| compound | case | theory | ²⁷Al nuclear quadrupole coupling constant (NQCC) [MHz] | integrated spin magnetization in the atom's Voronoi volume [electrons] |
|---|---|---|---|---|
| sapphire (alumina) | iron at the aluminum position (Fe_{Al}), charge -2, spin 3/2, about C3 symmetry, nucleus: Al with 6 O at 1.80 to 2.09 Å, 2.76 Å from the atom with the most spin, mean of 3 alike | DD-PBE0 on HSE06 geometries | -3.25 | -0.001 |